| Compound | Case | Method | Remark | Parent bulk phase energy with the monoclinic (P21/c) bulk set to zero [meV per cation] |
|---|---|---|---|---|
| freestanding (001)-oriented tetragonal HfO2 (P42/nmc) thin film with a thickness of 8 cation layers | indexed on a 3.6 × 3.6 × 5.2 Å cell, with 2 H2O taken up on each face per 25 Å² cell | r2SCAN on r2SCAN+rVV10 geometries | not checked against measurements | 147.5 |
| freestanding (110)-oriented tetragonal Hf0.5Zr0.5O2 (P42/nmc) thin film with a thickness of 6 cation layers | indexed on a 3.6 × 3.6 × 5.2 Å cell, Hf and Zr in alternate planes, with 1 × (3 O replaced by 2 N) on each face per 26 Å² cell | PBEsol on r2SCAN+rVV10 geometries | not checked against measurements | 106.6 |
| unsupported (001) nanosheet comprising 6 cationic layers of orthorhombic Pca21-ZrO2 | polar axis c, 1×2 cell, with 1 × (OH⁻ added on the positive face and H⁺ added on the negative face) per 53 Å² cell | one-shot HSE06 on r2SCAN+rVV10 orbitals and geometries | not checked against measurements | 62.4 |